Crystal & Symmetry & Case & measured & Method & E$_f$ [eV atom⁻¹] \\
\hline
Cs$_3$P$_7$ & No. 146 & - & - & r2SCAN+rVV10 & -0.48 \\
CdCuFeGd$_6$ & No. 71 & - & - & r2SCAN & -0.09 \\
N$_2$Se$_3$Tb$_4$ & No. 12 & - & - & PBE & -1.81 \\
As$_2$Cl$_6$O$_2$ & No. 14 & - & - & r2SCAN+D4 & -0.82 \\
F$_8$HfLi$_2$Mn & No. 82 & - & - & r2SCAN+U & -3.54 \\
Fe$_2$NiO$_6$Os & No. 146 & - & - & r2SCAN & -1.33 \\
SrLu2ThO6 & Pmc21 & - & - & r2SCAN & -3.74 \\
ferroelectric orthorhombic HfO$_2$ & - & - & HfO2 (phase not stated): formation enthalpy -271.1 kcal/mol (298 K) & r2SCAN & -3.78 \\
AsCl$_3$ & No. 19 & - & - & r2SCAN+rVV10 & -0.91 \\
Cl$_2$CsRb & No. 166 & - & - & PBE & -2.00 \\
CGeSc$_3$ & No. 221 & - & - & r2SCAN & -0.85 \\
Cs2AgSbI6 & Fm-3m & no spin & - & r2SCAN & -0.96 \\